ordered ThNBr0.5Cl0.5 (P21/m), -1.5% isotropic strain within the (001) plane
functional: DFT (PBEsol)
effective mass of electrons: 0.61 m₀

ordered AlAs0.875Sb0.125 (Pm), uniaxial strain ∥ [010]: +2.4%
functional: TPSS
effective mass of electrons: 0.31 m₀

As2O3 (arsenic trioxide) (P-3m1)
functional: DFT (PBE)
effective mass of electrons: 0.30 m₀

KLaSn2O6 (I-42m)
functional: PBE+D3
effective mass of electrons: 0.33 m₀

Si5GeN8 (Pm), -2.4% biaxial strain in the (100) plane, other dimensions held
functional: DFT (PBEsol)
effective mass of electrons: 0.80 m₀

ordered Ge0.25Si0.75 (Cm), uniaxial strain ∥ [100]: +1.5%
functional: DFT-LDA
effective mass of electrons: 0.28 m₀

Sr3Zr2O7 (I4/mmm), fixed Sr3Ti2O7 cell
functional: LAK
effective mass of electrons: 0.50 m₀

Cd3MnS4 (Pmm2)
functional: DFT (PBE)
effective mass of electrons: 0.20 m₀

SnSi9 (I-4)
functional: GLLB-SC
remark: doubtful
effective mass of electrons: 0.27 m₀

BiSc3N4 (C2/m)
functional: DFT (PBEsol)
effective mass of electrons: 0.53 m₀

KBiHf2O6 (P4/mmm)
functional: LAK
effective mass of electrons: 0.48 m₀

LiAgP2S6 (C2)
functional: PW91
effective mass of electrons: 1.65 m₀

AlGaZnO4 (R3m), -3% uniaxial strain along [11-20]
functional: DFT (PBE)
effective mass of electrons: 0.26 m₀

ScNbP2I2 (Pm)
functional: vdW-DF-C09
effective mass of electrons: 1.33 m₀

beta-silicon tetrabromide, uniaxial strain ∥ [001]: -0.75%
functional: DFT-LDA
effective mass of electrons: 0.65 m₀

4H-zinc sulfide (P63mc), +0.5% isotropic strain within the (0001) plane
functional: DFT (PBE)
effective mass of electrons: 0.17 m₀
expt.: unstrained ZnS (phase not stated): electron mass 0.28 m_e (300 K)